DFT results

Within PBE, Ti<sub>2</sub>ScN<sub>3</sub> (Immm) is found to have a mean bond length at the Sc site for 6-fold coordination of 2.192 Å.
Within r2SCAN, In<sub>3</sub>AlSc<sub>2</sub>N<sub>6</sub> (P2/m) is found to have a mean bond length at the Sc site for 6-fold coordination of 2.252 Å and a mean bond length at the Al site for 6-fold coordination of 2.148 Å.
Within PBEsol, Y3Sc2InN6 (Cm) is found to have a mean bond length at the Sc site for 6-fold coordination of 2.303 Å.
Al<sub>4</sub>Ga<sub>2</sub>InScO<sub>12</sub> (P1) was studied in PBEsol, where its mean bond length at the Sc site for 6-fold coordination equals 2.099 Å.
Within PBE, InAl<sub>2</sub>ScN<sub>4</sub> (Cm) is found to have a mean bond length at the Sc site for 6-fold coordination of 2.222 Å and a mean bond length at the Al site for 6-fold coordination of 2.139 Å.
Within r2SCAN, Al<sub>2</sub>InScZn<sub>2</sub>O<sub>8</sub> (C2/m) is found to have a mean bond length at the Sc site for 6-fold coordination of 2.085 Å and a mean bond length at the In site for 6-fold coordination of 2.133 Å.